Simulation summary

Crystal & System & Theory & Remark & Result \\
\hline
adlayer of tmeda on Ni-terminated δ-Ni2Si(100) (axes b < a < c) & 1.05 nm² cell, tmeda: tetramethylethylenediamine & r2SCAN+rVV10//rev-vdW-DF2 & not checked against measurements & mean adsorption energy per adsorbate (negative if bound) (1.0 per nm²) -2.81 eV; mean adsorption energy per adsorbate (negative if bound) (1.9 per nm²) -2.02 eV; mean adsorption energy per adsorbate (negative if bound) (2.9 per nm²) -1.35 eV \\
(111) facet of NiSi, Ni/Si-terminated, with adsorbed NO & surface cell area 1.16 nm² & rev-vdW-DF2 & not checked against measurements & mean adsorption energy per adsorbate (negative if bound) (0.9 per nm²) -2.82 eV \\
(0001) facet of Ti$_{5}$Si$_{3}$, Si/Ti-terminated, with adsorbed CH$_{3}$ & surface cell area 1.44 nm² & r2SCAN+rVV10//rev-vdW-DF2 & not checked against measurements; the surface itself rearranges; at best metastable in rev-vdW-DF2; run without spin, with rev-vdW-DF2's change with spin added; the program warned about an electronic state & mean adsorption energy per adsorbate (negative if bound) (12.5 per nm²) -1.28 eV \\
CH$_{3}$ adsorbed on Mo(111) & surface cell area 1.2 nm² & rev-vdW-DF2 & at best metastable in rev-vdW-DF2 & mean adsorption energy per adsorbate (negative if bound) (11.6 per nm²) -1.87 eV \\
CH$_{3}$ adsorbed on Ir(111) & surface cell area 1.03 nm² & rev-vdW-DF2 & - & mean adsorption energy per adsorbate (negative if bound) (10.7 per nm²) -1.74 eV \\
AlCl adsorbed on Rh(211) & surface cell area 1.07 nm² & r2SCAN+rVV10//rev-vdW-DF2 & not checked against measurements; the slab's lower magnetic state isn't used & mean adsorption energy per adsorbate (negative if bound) (13.1 per nm²) -3.74 eV \\
CO adsorbed on Pt(111) & surface cell area 1.29 nm² & r2SCAN+rVV10//rev-vdW-DF2 & - & mean adsorption energy per adsorbate (negative if bound) (13.2 per nm²) -1.50 eV; mean adsorption energy per adsorbate (negative if bound) (14.8 per nm²) -1.35 eV \\
PF$_{3}$ adlayer on the Mo/Si-terminated (110) surface of tetragonal MoSi$_{2}$ & surface cell area 1.25 nm² & rev-vdW-DF2 & not checked against measurements & mean adsorption energy per adsorbate (negative if bound) (0.8 per nm²) -1.75 eV; mean adsorption energy per adsorbate (negative if bound) (1.6 per nm²) -1.78 eV; mean adsorption energy per adsorbate (negative if bound) (2.4 per nm²) -1.79 eV; mean adsorption energy per adsorbate (negative if bound) (3.2 per nm²) -1.79 eV; mean adsorption energy per adsorbate (negative if bound) (4.0 per nm²) -1.78 eV; mean adsorption energy per adsorbate (negative if bound) (4.8 per nm²) -1.80 eV \\